Crystal & Symmetry & System & Functional & Remark & Result \\
\hline
AgCaLaTe$_{3}$ & P2$_{1}$/m, monoclinic & (001) facet, thickness t = 9.5 Å & DFT-LDA & - & CBM depth below vacuum 4.49 eV \\
NbS$_{3}$SeW & Pm, monoclinic & neutral selenium monovacancy, 36-atom supercell & optB88-vdW & - & density of states N(E) averaged over approximately E$_{F}$ ± 0.4 eV 0.382 states/eV per atom \\
C$_{4}$NbSi$_{3}$ & Pm, monoclinic & neutral carbon on the silicon site (site 1 of 6), 32-site supercell, all Δμ = 0 relative to the elemental phases & PET-MAD-S 1.6 (machine-learned potential) & - & ΔE$_{f}$ 4.87 eV \\
AlBeInSe$_{4}$ & I$\bar{4}$, tetragonal & substitutional silicon on the indium site, sublattice concentration 1/8 & r2SCAN meta-GGA & - & theoretical largest energy gap near the Fermi level 1.885 eV; theoretical E$_{gap}$ (HOMO-LUMO) 0.000 eV \\
ScAu & Pm-3m & (110) surface, 4.7 Å film & r²SCAN+SOC & doubtful: it includes the strain energy of another functional's geometry & specific surface energy 1.21 J/m^2 \\
Ga$_{8}$Ru$_{3}$Y$_{3}$ & C2/m, monoclinic & neutral native gallium interstitial, 28-site supercell, all Δμ = 0 relative to the elemental phases & r²SCAN+SOC & doubtful: it includes the strain energy of another functional's geometry & ΔE$_{f}$ 1.66 eV \\
F$_{4}$La$_{2}$S$_{2}$Sr & I4/mmm, tetragonal & (100) facet, thickness t = 8.0 Å & HSE06 hybrid DFT & - & specific surface energy 0.66 J/m^2 \\
Cd6S5Se & P2/m & P substituting for Se, 1 in 4 & HSE06 hybrid DFT & - & ΔE$_{sub}$ 2.45 eV \\